Computed values

Task: estimate the PET-OMAD-S (machine-learned potential) result for orthorhombic PdO2F (space group C2221) (-3% biaxial strain in the (010) plane).
Answer: energy relative to the unstrained structure 9.943 meV per atom and direction-averaged in-plane stress σip (positive for tension) -4.968 GPa